Simulation summary

Calculations on W2SSeTe2 (space group P3m1) (at 1 GPa) with DFT (LDA) yield a me* of 0.42 m0. With DFT (PBE), we obtain for rhombohedral WTiLi2O6 (space group R3) (remark: doubtful) a me* of 1.44 m0. With DFT (PBE), we obtain for rhombohedral magnesium metasilicate (space group R3c) (under biaxial strain of +2.4% in the (0001) plane) a me* of 0.40 m0. With PBE+D3, we obtain for Pb2HgGa2O6 (space group R-3m) a me* of 0.35 m0. Calculations on trigonal AlGaScN3 (space group P3m1) with DFT (PBEsol) yield a me* of 0.46 m0. With GLLB-SC, we obtain for Ge3Si3N8 (space group Pm) a me* of 0.36 m0. With DFT (PBEsol), we obtain for β-AlGaO3 (+1.6% strain applied along the [100] axis) a me* of 0.31 m0. Calculations on monoclinic Au3KS2 (space group C2/m) (+1.5% strain applied along the [001] axis) with DFT (PBE) (remark: doubtful: it relaxed to a cell whose proportions differ from the given one's by over 8%) yield a me* of 0.37 m0. With DFT (PBEsol), we obtain for monoclinic SnZrMg4O8 (space group P2/m) a me* of 0.41 m0. Calculations on orthorhombic GeSi7 (space group Pmm2) with DFT (PBEsol) (remark: doubtful) yield a me* of 0.33 m0. Calculations on monoclinic CdPb3Se4 (space group C2/m) (under biaxial strain of +3% in the (100) plane, other dimensions fixed) with DFT (PBE) yield a me* of 0.20 m0. With r²SCAN+D3(BJ), we obtain for orthorhombic PHF2 (space group P2_12_12_1) (under biaxial strain of +2% in the (001) plane, other dimensions fixed) (remark: doubtful) a me* of 0.83 m0. Calculations on a 2D sheet of MoWTe4 (biaxially strained in plane by -0.8%) with DFT (PBE) yield a me* of 0.49 m0. Calculations on orthorhombic GeSi2O6 (space group C222) with DFT (PBE) yield a me* of 0.55 m0. With DFT (PBEsol), we obtain for monoclinic zinc tungsten oxide (space group P2/c) (applied [100]–[010] shear of +4.5%) a me* of 1.42 m0. With DFT (LDA), we obtain for tetragonal TaAlCa2O6 (space group I4/m) a me* of 1.24 m0. Calculations on orthorhombic MoW3S8 (space group Imm2) (under biaxial strain of +2% in the (010) plane) with DFT (PBE) yield a me* of 0.53 m0. With LDA (VWN), we obtain for rhombohedral Sc2SnTe4 (space group R-3m) (remark: doubtful: the gap is so narrow that the bands may be inverted) a me* of 0.95 m0. Calculations on chalcopyrite lithium gallium ditelluride with DFT (r2SCAN) (remark: doubtful) yield a me* of 0.54 m0. With DFT (PBEsol), we obtain for rhombohedral Pb2SSe (space group R3m) a me* of 0.54 m0. Calculations on orthorhombic carborundum (space group Imm2) with DFT (PBE) (remark: doubtful: the gap is so narrow that the bands may be inverted) yield a me* of 0.32 m0. Experiment gives SiC (α, wurtzite, P63mc) an electron mass of 0.6 m_e. With rSCAN, we obtain for trigonal Al2GaYN4 (space group P3m1) a me* of 0.28 m0. Calculations on Ba3SnTi2O9 (space group P4/mmm) with DFT (PBEsol) yield a me* of 0.61 m0. With DFT (r2SCAN), we obtain for perovskite caesium cadmium fluoride (+2.4% strain applied along the [001] axis) a me* of 0.42 m0. Calculations on ZrGeSiN4 (space group Cm) with DFT (PBE) (remark: doubtful: the gap is so narrow that the bands may be inverted) yield a me* of 0.19 m0. Calculations on 2H-stannic sulfide with DFT (LDA) yield a me* of 0.37 m0. Calculations on orthorhombic TaAgK2S4 (space group Fddd) with DFT (PBEsol) (remark: doubtful) yield a me* of 1.44 m0. With AM05, we obtain for trigonal AlIn2P2As (space group P3m1) (under biaxial strain of -1.5% in the (0001) plane) a me* of 0.07 m0. With LAK, we obtain for rhombohedral AlGa3TlP5 (space group R3m) (remark: doubtful) a me* of 0.28 m0. Calculations on trigonal AlBN2 (space group P3m1) with mBJ yield a me* of 0.50 m0. Calculations on Lu2HfSiO7 (space group Cm) with DFT (PBEsol) yield a me* of 0.44 m0. With DFT (PBE), we obtain for monoclinic Pt2SnTiS8 (space group C2/m) a me* of 0.40 m0.